Calculated properties

Crystal & Case & Theory & Remark & Result \\
\hline
clean (0001) surface of ruthenium & reaction C8H20NSi* → CH2* + C7H18NSi* at a full inhibitor layer of (tert-butyl)(dimethylamino)dimethylsilane (bound by SiMe2(tBu)(NMe2) → SiC8H20N* + ½ H2; 1.9 per nm²), 1.57 nm² supercell & rev-vdW-DF2//r2SCAN+rVV10 & r2SCAN+rVV10 missed its lab check on layers' densities and losses; other bonds change too; the products may lie far above their lowest places & reaction energy (to the adsorbed products) 0.26 eV \\
a-MoO$_{3}$ surface (4.1 OH nm⁻²) representing the native oxide of molybdenum & reaction C5H5N* + H2O → C5H5NO + 2 H* at a full inhibitor layer of pyridine (bound by pyridine → C5H4N* + H*; 2.0 per nm²), 1.46 nm² supercell & r2SCAN+rVV10 & this method missed its lab check on layers' densities and losses; one patch of a glass that a learned potential made & reaction energy (from the separated reactants to the separated products) 0.94 eV; reaction energy (from the separated reactants to the separated products, with the surface annealed) 0.76 eV \\
Si(100)-(2×1), with one NH2 and one H on each dimer, and every NH2 on the same side of the row & reaction Si-H* + Hf(MeCp)2Me(OMe) → Si-Hf(MeCp)2(OMe)* + CH4 (Hf(MeCp)2Me(OMe) = methoxo(methyl)bis(methylcyclopentadienyl)hafnium), 1.18 nm² cell & rev-vdW-DF2//r2SCAN+rVV10 & not checked against measurements & reaction energy (from the separated reactants to the separated products) -0.65 eV; reaction energy (from the separated reactants to the separated products, with the surface annealed) -0.85 eV \\
amorphous Al$_{2}$O$_{3}$ film surface with an areal OH density of 7.2/nm² & reaction [C7H5O2]* + MoCl5 → Cl* + [C7H5O2]MoCl4* at a full inhibitor layer of benzoic acid (bound by PhCOOH + OH* → C7H5O2* + H2O; 4.5 per nm²), less one molecule per cell,, 1.11 nm² supercell & HSE06-D3(BJ)//r2SCAN+rVV10 & not checked against measurements; a chelated product may be lower; a product has no bond to the surface, and might desorb; one patch of a glass that a learned potential made; other bonds change too; the slab has a lower form & reaction energy (from the separated reactants to the adsorbed products) 0.12 eV \\
methylated a-SiO$_{2}$ (SiOCH model) with 2.8 Si-CH$_{3}$ and 1.4 OH per nm² & reaction O-H* + Ir(MeCp)(chd) → O-Ir(chd)* + MeCpH (Ir(MeCp)(chd) = (1,3-cyclohexadiene)(methylcyclopentadienyl)iridium), 1.45 nm² supercell & rev-vdW-DF2//r2SCAN+rVV10 & not checked against measurements; one patch of a glass that a learned potential made; the slab may have a lower form & reaction energy (from the separated reactants to the adsorbed products) 0.03 eV; reaction energy (from the separated reactants to the separated products) 1.30 eV; reaction energy (from the separated reactants to the separated products, with the surface annealed) 1.13 eV; desorption energy of the gaseous product 1.27 eV \\
Cu(100)(c(2×2))-Cl with Cl at θ = 0.5 in hollow sites of fourfold coordination & reaction Cl* + MoO2Cl2 → MoO2Cl3* (bound by one of its O in the place of that Cl), 1.01 nm² supercell & rev-vdW-DF2//r2SCAN+rVV10 & not checked against measurements; the product is barely a minimum & reaction energy (from the separated reactants to the adsorbed products) 0.50 eV \\
bare W(110) & reaction C11H26NSi* + H2 → C11H27NSi + H* at a full inhibitor layer of (dimethylamino)dimethyl(octyl)silane (bound by SiMe2(nOct)(NMe2) → SiC11H26N* + CH3*; 1.3 per nm²), 1.48 nm² cell & optB88-vdW//r2SCAN+rVV10 & r2SCAN+rVV10 missed its lab check on layers' densities and losses; the reference surface relaxed to a lower form & reaction energy (from the separated reactants to the adsorbed products) 0.34 eV; reaction energy (from the separated reactants to the separated products) 2.19 eV; desorption energy of the gaseous product 1.85 eV \\
hydroxylated (0001) face of hexagonal La$_{2}$O$_{3}$ at an areal OH density of 10.0 nm⁻² & reaction [C6H6N]* + HfCl4 → Cl* + [C6H6N]HfCl3 at a full inhibitor layer of aniline (bound by aniline + OH* → C6H6N* + H2O; 3.3 per nm²), 1.20 nm² supercell & optB88-vdW//r2SCAN+rVV10 & not checked against measurements; in the adsorbed product the ligand only bridges to the surface; other bonds change too; the slab has a lower form; the surface has many forms, and lower ones may exist & reaction energy (from the separated reactants to the adsorbed products) -1.22 eV \\